Calculated properties

(0001) surface of fluorinated α-Al2O3, 10.2 F atoms/nm², ligand transfer F* + SiHCl(CH3)2 → H* + SiFCl(CH3)2, which hands H to a top Al atom (originally bonded to 2 O and 2 F), 1.37 nm² surface cell
functional: ωB97M-V//r²SCAN+rVV10
remark: r2SCAN+rVV10 missed its lab check on barriers; a more strongly bound state lies off this path; the starting site has a lower form
overall activation barrier including product desorption (maximum energy increase from any state to a subsequent one): 0.78 eV

α-AlF3(01-12) at its sixfold site, ligand transfer F* + BBr3 → Br* + BFBr2, which hands Br to a top Al atom (originally bonded to 6 F), 1.92 nm² cell
functional: ωB97M-V//r²SCAN+rVV10
remark: r2SCAN+rVV10 missed its lab check on barriers; a more strongly bound state lies off this path
overall activation barrier including product desorption (maximum energy increase from any state to a subsequent one): 1.05 eV

O diffusion into the Si-terminated ZrSi2(021) surface, axes c < a < b, the most weakly bound atom of an adsorbed layer of 4.9 O atoms/nm² (3 per cell), with the others left on the surface, from its most stable site up to 2.58 Å deep to that 2.58 to 5.16 Å deep
functional: r²SCAN+rVV10 on rescaled rev-vdW-DF2 geometries
remark: not checked against measurements
overall classical barrier height (ZPE excluded): 1.34 eV

phosphorus in-diffusion at the Si/Ti-terminated C54-TiSi2(131) surface, lattice labelled with a < b < c, θ = 1.4 P atoms nm⁻², penetration from the preferred surface site to the preferred site no more than 2.15 Å deep
functional: RPBE on rescaled rev-vdW-DF2 geometries
remark: not checked against measurements; the saddle leads to a state with a displaced host atom
overall classical barrier height (ZPE excluded): 3.88 eV

inward diffusion of H at the Si-terminated hexagonal MoSi2(10-11) surface, H overlayer of areal density 9.8 nm⁻² (7 atoms per cell), most weakly held atom penetrating from its optimal site on the surface to its optimal site no more than 2.15 Å beneath it, remainder left adsorbed
functional: RPBE on rescaled rev-vdW-DF2 geometries
remark: not checked against measurements
overall classical barrier height (ZPE excluded): 1.31 eV

Rh(111) bearing 1.0 terrace F per nm², etch step *RhF3 + *F → RhF4(g) (the Rh is an adatom, and takes F from the terrace), 0.99 nm² surface cell
functional: rev-vdW-DF2//r²SCAN+rVV10
remark: not checked against measurements; a higher saddle may lie on the way; its electronic state is in doubt; r2SCAN+rVV10's magnetism here may be an artefact; the open-shell product is less sure
overall activation barrier including product desorption (maximum energy increase from any state to a subsequent one): 3.75 eV

α-cristobalite SiO2(101) slab terminated by 4.9 single Si–OH groups per nm² of surface, etch step (*O)3SiF + HCl(g) + NH3(g) → (*O)2SiClF + *OH + NH3(g) (HCl breaking the Si-O back bond, with NH3 as the proton's relay), 1.63 nm² surface cell
functional: r²SCAN+rVV10
remark: this method missed its lab check on barriers; a better way to the gas may need less; a higher saddle may lie on the way; a proton is already shared or passed in the adsorbed state; the saddle covers only a later part of the step
overall Ea (max. rise from any state to a later one, incl. desorption): 2.67 eV

outward diffusion of H at the N-terminated ε-TaN(10-11) surface, 1.2 H atoms/nm², from its most stable site up to 2.15 Å deep to that on the surface
functional: rev-vdW-DF2
remark: not checked against measurements
overall classical barrier height (ZPE excluded): 0.03 eV
change in the energy barrier on including zero-point energy: -0.02 eV
frequency factor at 300 °C: 1e+13 s⁻¹

F migration toward the interior of θ-CuAl2 at its Al-terminated (001) surface, 1.4 × 10¹⁴ F atoms/cm², migration from the most favorable site no deeper than 2.15 Å to the most favorable one 2.15–5 Å deep
functional: RPBE on rescaled rev-vdW-DF2 geometries
remark: not checked against measurements
overall classical barrier height (ZPE excluded): 0.46 eV

fluorinated rutile SnO2(110), with 9.3 F per nm², ligand transfer F* + Hhfac → hfac* + HF, which hands hfac to a top Sn atom (originally bonded to 5 O and 1 F), 1.29 nm² cell
functional: RPBE//r²SCAN+rVV10
remark: r2SCAN+rVV10 missed its lab check on barriers; a lower path may exist; its electronic state is in doubt; sensitive to the slab's thickness
overall activation barrier including product desorption (maximum energy increase from any state to a subsequent one): 1.85 eV

inward diffusion of C at the TiN(100) surface, C at 1.4 at./nm², from its strongest binding site on the surface to its strongest within 2.15 Å below it
functional: r²SCAN+rVV10 on rescaled rev-vdW-DF2 geometries
remark: not checked against measurements; run without spin, though it may be magnetic
overall classical barrier height (ZPE excluded): 0.57 eV

germanium (100)-(2×1) surface passivated with one OH and one H per dimer, OH groups in a line on one side of the dimer row, reaction O-H* + Zr(NMe2)4 → O-Zr(NMe2)3* + HNMe2 (first ligand exchange), 1.28 nm² surface cell
functional: rev-vdW-DF2//r²SCAN+rVV10
remark: r2SCAN+rVV10 missed its lab check on barriers; no saddle was found; the barrier from the intact adsorbed state is unknown
effective energy barrier including the desorption step (largest climb from any state to any later state): 0.84 eV